HfRhPt in P63/mmc by HSE06 -> density of states N(E) averaged over approximately E$_F$ ± 0.2 eV 0.440 states/eV per atom
Ga6N2P3As in P3m1, +3% biaxial strain in the (0001) plane by r2SCAN (remark: without LO-TO splitting) -> highest phonon wavenumber at q = 0 (without LO–TO splitting) 612 cm^-1
Ga$_4$BP$_5$ in R3m, no. 160 by r2SCAN -> volume 18.5 Å³ per atom
ZnAl2S4 in R-3m by r2SCAN+D3(BJ) -> E$_{form}$ -1.17 eV atom⁻¹
MgZrRuAg in P4mm by LDA -> E$_{form}$ -0.27 eV atom⁻¹
Co$_2$FeSn in P4/mmm, no. 123 by HSE06 (remark: without LO-TO splitting) -> highest phonon wavenumber at q = 0 (without LO–TO splitting) 276 cm^-1
Hf$_3$C in Immm, no. 71 by MACE-MPA-0 (machine-learned potential) -> volume 18.0 Å³ per atom
W$_2$TiSiC$_4$ in P3m1, no. 156, +1% biaxial strain in the (0001) plane by HSE06 (remark: without LO-TO splitting) -> highest phonon wavenumber at q = 0 (without LO–TO splitting) 734 cm^-1
MgPd$_2$As in Fm-3m, no. 225, on the lattice of MgPd2Sb by r2SCAN-L -> density of states N(E) averaged over approximately E$_F$ ± 0.2 eV 0.429 states/eV per atom, average Fermi velocity 5.178 10⁵ m/s
Ti$_7$TaC$_4$ in R3m, no. 160 by HSE06 -> calculated E$_g$ 0.00 eV
CaCu$_3$Si in I4mm, no. 107 by PET-OMat-S (machine-learned potential) (remark: without LO-TO splitting) -> highest phonon wavenumber at q = 0 (without LO–TO splitting) 328 cm^-1
CaCo2SiSb in I4mm by LDA (remark: doubtful: it includes the strain energy of another functional's geometry) -> E$_{form}$ -0.46 eV atom⁻¹
Ta4Mo3Pt in Pmmm by HSE06 -> E$_{form}$ -0.38 eV atom⁻¹
Mo2SSe2Te in P3m1 by BEEF-vdW -> volume 22.4 Å³ per atom
Pd$_9$AlIn$_2$ in Immm, no. 71, +2.4% biaxial strain in the (001) plane by r2SCAN -> softest optical mode frequency at q = 0 (negative if unstable) 54.57 cm^-1
TaZn$_5$ in P-62m, no. 189 by PET-MAD-S 1.6 (machine-learned potential) -> softest optical mode frequency at q = 0 (negative if unstable) 98.01 cm^-1